First-principles data

PET-OMat-S (machine-learned potential) run on W₂HfN₃ (P2/m, monoclinic) finished: formation energy per atom = -0.48 eV per atom
PET-MAD-S 1.6+D3(BJ) (machine-learned potential) run on ZnSnN2 (P3m1) finished: formation energy per atom = -0.07 eV per atom